Simulation summary

rev-vdW-DF2//r²SCAN+rVV10 gives the reaction GeH3SiH3(g) + H* → GeH3* + SiH4(g) (exchange with a surface group; the molecule's Ge atom gives one of its own H atoms to the leaving group, and takes the surface's) at a surface Ge atom next to Si on H-saturated Si(001)-(2×1) surface (calculated in a cell of 2.36 square nanometers) (remark: not checked against measurements) an activation barrier (from the adsorbed state) of 1.42 eV, a transition-state energy (relative to the separated reactants) of 1.05 eV, a reverse barrier (from the adsorbed products) of 1.73 eV and an overall barrier (largest rise from any state to a later one, desorption included) of 1.42 eV. rev-vdW-DF2//r²SCAN+rVV10 predicts that the reaction O-SiH2(NMe2)* + H2O → O-SiH2(OH)* + HNMe2 (co-reactant's ligand exchange; following O-H* + SiH2(NMe2)2 → O-SiH2(NMe2)* + HNMe2; the grafted Si is bonded to one O of the surface) on α-cristobalite SiO₂(101) surface with 4.9 single silanol groups/nm² (calculated in a cell of 1.63 square nanometers) (remark: r2SCAN+rVV10 missed its lab check on barriers) has an activation barrier (from the adsorbed state) of 0.55 eV, a transition-state energy (relative to the separated reactants) of -0.10 eV, a reverse barrier (from the adsorbed products) of 0.54 eV and an overall barrier (largest rise from any state to a later one, desorption included) of 0.66 eV. rev-vdW-DF2//r²SCAN+rVV10 gives the etch step (*N)2(*NH)SiF + HCl(g) → (*N)(*NH)SiClF + *NH (HCl breaking the Si-N back bond (to *N)) on β-Si₃N₄(0001) surface with 6.0 NH₂ and 6.0 NH groups per nm² (simulation cell with a 1.50 nm² cross-section parallel to the surface) (remark: r2SCAN+rVV10 missed its lab check on barriers; a higher saddle may lie on the way; the saddle covers only a later part of the step) an activation barrier (from the adsorbed state) of 2.52 eV and a transition-state energy (relative to the separated reactants) of 1.52 eV. HSE06-D3(BJ)//r²SCAN+rVV10 predicts that the etch step (*Cl)2(*O)2AlCl → the surface without it + AlCl3(g) (AlCl3 leaving; once the site has reacted with 3 HCl) on adsorbate-free (11̄02) surface of alpha-phase Al₂O₃ (computational cell spanning 1.22 nm² in the surface plane) (remark: not checked against measurements; a lower path may exist; the products lie above the transition state; the saddle covers only part of the step) has an activation barrier of 0.27 eV. HSE06-D3(BJ)//r²SCAN+rVV10 predicts that the etch step (*Si)2(*SiCl)SnCl + Cl2(g) → (*Si)2SnCl2 + *SiCl2 (Cl2 breaking the Sn-Si dimer bond; Sn in place of the reacting Si atom) on Si(100)-2×1 with the dangling bond of every dimer atom saturated by one Cl (computational cell spanning 1.18 nm² in the surface plane) (remark: r2SCAN+rVV10 missed its lab check on barriers; a lower path may exist; a spin crossing wasn't calculated; a state is metallic, and so sensitive to the k-mesh; its electronic state is in doubt) has an activation barrier (from the adsorbed state) of 1.29 eV, a transition-state energy (relative to the separated reactants) of 1.05 eV and an overall barrier (largest rise from any state to a later one) of 1.29 eV. HSE06-D3(BJ)//r²SCAN+rVV10 gives the reaction O-H* + InMe3 → O-InMe2* + CH4 (first ligand exchange) on Ge(100)-(2×1), with one OH and one H on each dimer, and every OH on the same side of the row (1.28 nm² cell) (remark: r2SCAN+rVV10 missed its lab check on barriers) an activation barrier (from the adsorbed state) of 0.86 eV, a transition-state energy (relative to the separated reactants) of -0.21 eV, a reverse barrier (from the adsorbed products) of 1.67 eV and an overall barrier (largest rise from any state to a later one, desorption included) of 0.86 eV. rev-vdW-DF2//r²SCAN+rVV10 gives the reaction H2 → H* + H* (dissociative adsorption) on bare Au(111) (1.16 nm² cell) (remark: r2SCAN+rVV10 missed its lab check on barriers) an activation barrier (from the adsorbed state) of 0.95 eV, a transition-state energy (relative to the separated reactants) of 0.91 eV, a reverse barrier of 0.57 eV and an overall barrier (largest rise from any state to a later one) of 0.95 eV.